{"compound": "Mo3Ir", "space_group": "Pm-3n", "method": "DFT (r2SCAN)", "DOS near E_F (about ±0.4 eV) [states/eV per atom]": 1.062}
{"compound": "TiNb2Ru6Al3", "space_group": "Immm", "method": "HSE12s", "DOS near E_F (about ±0.4 eV) [states/eV per atom]": 0.368}
{"compound": "ZrNi5Si", "space_group": "P4/mmm", "system": "Pt replacing Ni (12-fold site), 1 in every 20 substituted", "method": "HISS", "DOS near E_F (about ±0.4 eV) [states/eV per atom]": 0.222}
{"compound": "TaMo4", "space_group": "I4/mmm", "method": "DFT (LDA)", "DOS near E_F (about ±0.4 eV) [states/eV per atom]": 0.511}
{"compound": "Pd2Au8Al", "space_group": "P-1", "method": "hybrid DFT (HSE06)", "DOS near E_F (about ±0.4 eV) [states/eV per atom]": 0.283}
{"compound": "RhPd3Te6", "space_group": "R3", "system": "Br substituting for Te (site 2 of 2), 1 in 18", "method": "HISS", "DOS near E_F (about ±0.4 eV) [states/eV per atom]": 0.373}
{"compound": "τ-MnAl", "space_group": "P4/mmm", "method": "hybrid DFT (HSE06)", "DOS near E_F (about ±0.4 eV) [states/eV per atom]": 0.381, "spin polarization P close to the Fermi level [%]": -44.11, "highest spin magnetic moment among all atomic sites [Bohr magnetons]": 3.885, "measured": "MnAl (τ, P4/mmm): ordered moment = 1.94 μB (for Mn)"}
{"compound": "MgLa2InN", "space_group": "P4/mmm", "system": "neutral Mg vacancy, calculated in a cell of 30 atoms", "method": "DFT-PBEsol", "DOS near E_F (about ±0.4 eV) [states/eV per atom]": 0.568}
{"compound": "Pd7Ag", "space_group": "Fm-3m", "system": "neutral Ag-on-Pd antisite (next to 2 Ag and 10 Pd), calculated in a cell of 32 atoms", "method": "AM05", "DOS near E_F (about ±0.4 eV) [states/eV per atom]": 1.364}
{"compound": "gamma-CuTi-type TiAg", "system": "Au replacing Ti, 1 in every 16 substituted", "method": "r2SCAN+SOC", "DOS near E_F (about ±0.4 eV) [states/eV per atom]": 0.608}
{"compound": "delta-WN", "method": "DFT (LDA)", "DOS near E_F (about ±0.4 eV) [states/eV per atom]": 0.516}
{"compound": "Hf4CuSi", "space_group": "P4/mcc", "system": "neutral O interstitial defect, calculated in a cell of 24 atoms", "method": "DFT-PBEsol", "DOS near E_F (about ±0.4 eV) [states/eV per atom]": 0.835}